tetragonal P4mm PbZr0.5Ti0.5O3(001) ferroelectric capacitor with Ir(001) electrodes under short-circuit boundary conditions, 17 cation planes thick, ending in PbO, ordered alloy, fcc Ir strained to fit the film, abrupt single-domain model, at the interface that the polarization points toward by r2SCAN+rVV10 (remark: not checked against measurements) → area-normalised count of contacts from film lead to electrode iridium 6.3 per nm², closest Pb(film)···Ir(electrode) contact 2.68 Å, average Pb(film)–Ir(electrode) bond length 2.68 Å